Within r²SCAN + spin-orbit coupling, Ba$_5$S$_4$Te (space group #12) is found to have an undoped electrical conductivity over relaxation time at 900 K of 5.5e-05 ×10¹⁸ per Ω m s.

Within r²SCAN + spin-orbit coupling, PtSiZr (space group #62) (remark: The undoped crystal's own electrons and holes change the coefficient by 10 μV/K or more up to 10²¹ per cm³ at 300 K, up to 10²¹ at 600 K and up to 10²¹ at 900 K, and the second set's often at heavier doping and lower temperature too. Those values, of which some even have their sign reversed, hang on the overlap, and on giving electrons and holes the same relaxation time. HSE06 gives these bands no gap) is found to have an intrinsic σ/τ along the a axis at 300 K of 15 ×10¹⁸ per Ω m s, an intrinsic σ/τ along the a axis at 600 K of 17 ×10¹⁸ per Ω m s, an intrinsic σ/τ along the a axis at 900 K of 22 ×10¹⁸ per Ω m s, an intrinsic σ/τ along b at 300 K of 29 ×10¹⁸ per Ω m s, an intrinsic σ/τ along b at 600 K of 36 ×10¹⁸ per Ω m s and an intrinsic σ/τ along b at 900 K of 44 ×10¹⁸ per Ω m s.